At the r2SCAN+rVV10 level, a Cl atom (in Cl3HHfInO2; bonded to Hf; accepting 2 H bonds from O) of the adsorbed product of the step In-O-H* + HfCl4 → In-O-HfCl3* + HCl (earlier: InMe3 binds at O-H and loses Me as CH4, then H2O replaces the grafted group's Me with OH, releasing CH4 (twice)) on OH-terminated α-cristobalite SiO2(101) bearing 4.9 single Si–OH groups per square nanometer (adsorbed at an areal density of 0.61/nm²) (remark: the product may have lower forms) shows a bond length Cl-Hf of 2.52 Å, a shortest hydrogen-bond length from H to its acceptor (accepted from O) of 2.10 Å and a height above the adsorbate-free surface's top heavy atom of 1.8 Å.
According to r2SCAN+rVV10, a Cl atom (bonded to Hf; one of 2 alike) of intact adsorbed HfCl4 on fluorinated monoclinic HfO2(001), with 7.6 bridging F per nm² (coverage 0.95 per nm²) (remark: one of several forms of this termination; the surface is metastable, as it has a lower form) has a bond length Cl-Hf of 2.33 Å and a height above the adsorbate-free surface's top heavy atom of 3.1 Å.